TASK run on V_In defect in the vicinity of the interface between Al2O3 and the As-terminated (001) surface of In0.5Ga0.5As, 8.4 Å deep in In0.5Ga0.5As at the lower interface 2, As-terminated In0.5Ga0.5As(001)/Al2O3, 4 As neighbours (remark: one site in one model; shallow levels aren't counted; the defect moves or rebonds away from this site; a broken-symmetry spin state) finished: thermodynamically stable charge state for EF at the In0.5Ga0.5As valence band maximum = 1 e, q(EF = E_CBM), In0.5Ga0.5As = -3 e